DFT results

SrGeOS (space group Pbcm) by DFT-HSE06 -> calculated band gap 3.05 eV